BEEF-vdW gives a HfMgSc(100) slab [P4/nmm] (d_slab = 6.3 Å) (remark: doubtful) a density of states within about 0.2 eV of the Fermi level of 1.418 states/eV per atom.
PBEsol predicts that CdCu2S4Si [I-42m] has a hole mass (harmonic mean over directions) of 0.491 m_e, a shear modulus (Hill average) of 30.98 GPa, a Young's modulus (Hill average) of 82.95 GPa, an elastic constant C11 of 115.0 GPa and an elastic constant C12 of 77.51 GPa.
r²SCAN+D3(BJ) predicts that Sn substituting for Sb (next to 4 Ga) in InGa4As2Sb3 [I-4m2] (1 in 15) has a substitution energy of 0.90 eV.
r²SCAN+SOC predicts that a rhenium dopant on a platinum site (RePt) in orthorhombic PtSi [Pnma] (substituted fraction x = 1/16) (remark: doubtful: it includes the strain energy of another functional's geometry) has a substitution energy of 0.62 eV.
MS-PBEl gives a (001)-oriented surface of aragonite (CCaO3) (d_slab = 4.0 Å) an ionization energy of 5.40 eV.
r2SCAN predicts that Ga4Pt2Y3 [C2/m] has a formation energy of -1.06 eV per atom.
HSE06 gives a potassium dopant on a strontium site (KSr) (site 2 of 2) in O9ScSr3Ta2 [P-3m1] (substituted fraction x = 1/6) a density of states within about 0.4 eV of the Fermi level of 0.140 states/eV per atom.
optB86b-vdW gives a nanosheet of ClIZr [C2/m] (2-layer stack) an electron affinity of 3.61 eV.
PBEsol gives Al2CoIr2NiZr2 [P-4m2] a volume of 14.8 Å³ per atom.
r2SCAN gives La substituting for Sr in Sr2Zn4AlSn3 [P-4m2] (1 in 8) (remark: doubtful) a density of states within about 0.4 eV of the Fermi level of 0.215 states/eV per atom.
HLE16 gives a sulfur dopant on a bromine site (SBr) in Br2CuLi4N [Immm] (substituted fraction x = 1/10) a net spin moment of the cell of 1.001 μB and a largest spin moment on one atom of 0.163 μB.
r2SCAN gives a MgNa6Sn2(001) slab [C2/m] (d_slab = 9.2 Å) an ionization energy of 2.81 eV.
r2SCAN gives Fe3NiV2Zn6 [I4mm] (remark: doubtful) a density of states within about 0.4 eV of the Fermi level of 0.501 states/eV per atom, a spin polarisation near the Fermi level of -21.78 %, a largest spin moment on one atom of 2.924 μB and an energy of mixing from VNi2Zn3 and VFe2Zn3 in the P4/mmm structure of 1.644 meV/atom.
r²SCAN+D3(BJ) gives 1T-HfTe2 a density of states within about 0.4 eV of the Fermi level of 0.195 states/eV per atom.
HSE06 gives Zr4IrPt7Ag4 [C2/m] (close pair) a density of states within about 0.4 eV of the Fermi level of 0.311 states/eV per atom.
HISS gives a GeHf2Mn3(10-10) slab [P63/mmc] (d_slab = 12.8 Å) (remark: doubtful: it includes the strain energy of another functional's geometry) a surface energy of 1.86 J/m².
HSE12 predicts that Ru4NiAl4Ge [Cm] (remark: doubtful: it includes the strain energy of another functional's geometry) has an energy of mixing from Ru4NiGe5 and Ru4NiAl5 in the C2/m structure of -84.78 meV/atom.
r2SCAN predicts that Fe2Ni6Pd [C2/m] has a density of states within about 0.2 eV of the Fermi level of 0.818 states/eV per atom, a spin polarisation near the Fermi level of -68.58 % and a largest spin moment on one atom of 3.111 μB.
PBEsol predicts that Ni5RhTi6 [C2/m] has a calculated band gap of 0.00 eV.
r2SCAN gives MgZr6Sn [P-6m2] a density of states within about 0.4 eV of the Fermi level of 0.845 states/eV per atom.
HISS predicts that a BiGaO3(11-20) slab [R-3] (d_slab = 5.2 Å) has a calculated band gap of 5.03 eV.
r²SCAN+D3(BJ)-ATM gives a NaO(110) slab [Cmce] (d_slab = 10.7 Å) a surface energy of 0.76 J/m².
r2SCAN predicts that Mn2O6Ti [P-31m] (remark: not the ground state) has a lattice constant a of 4.788 Å, a lattice constant c of 4.307 Å, a density of 4.928 g/cm³, a mean distance to the nearest neighbour of 1.894 Å and a mean distance from Mn to its 6 nearest neighbours of 1.884 Å.
r²SCAN+rVV10 gives Ag5Al2Au5 [C2/m] a density of states within about 0.4 eV of the Fermi level of 0.259 states/eV per atom.